Computed values

the gas-phase dissociative electron attachment e⁻ + Ir(C5Me5)(CO) → Ir(CO)⁻ + C5Me5 / B2GP-PLYP-D3(BJ)//ωB97X-D3(BJ) (remark: not checked against measurements; a ground state's spin is unsure) / thermochemical threshold at 0 K 2.04 eV
the gas-phase ion-pair formation e⁻ + SiHBr → SiH⁺ + Br⁻ + e⁻ / r2SCAN-D4//ωB97X-D3(BJ) (remark: not checked against measurements) / thermochemical threshold at 0 K 8.65 eV
GeF₂⁻ formation by electron attachment to gas-phase GeF₃ with loss of a neutral fluorine atom / B2GP-PLYP-D3(BJ)//ωB97X-D3(BJ) (remark: not checked against measurements) / thermochemical threshold at 0 K 2.13 eV
gas-phase ion-pair formation e⁻ + SeHMe → SeMe⁺ + H⁻ + e⁻ / ωB97M-V//ωB97X-D3(BJ) (remark: not checked against measurements) / thermochemical threshold at 0 K 11.21 eV
dissociative (e,2e) reaction of gas-phase AsOCl leading to neutral AsO and the Cl⁺ ion / ωB97M-V//ωB97X-D3(BJ) (remark: not checked against measurements) / thermochemical threshold at 0 K 16.42 eV
gas-phase dissociative electron attachment e⁻ + GeMe3(StBu) → GeMe3 + StBu⁻ / B2GP-PLYP-D3(BJ)//ωB97X-D3(BJ) (remark: not checked against measurements) / thermochemical threshold at 0 K 1.45 eV
gas-phase dissociative ionization e⁻ + Si(tBu)F3 → Si(tBu)F2⁺ + F + 2 e⁻ / B2GP-PLYP-D3(BJ)//ωB97X-D3(BJ) (remark: not checked against measurements) / thermochemical threshold at 0 K 14.22 eV
CH⁺ formation from gas-phase CHCl (e⁻ + CHCl → CH⁺ + Cl + 2e⁻) / r2SCAN-D4//ωB97X-D3(BJ) (remark: a ground state's spin is unsure) / thermochemical threshold at 0 K 15.27 eV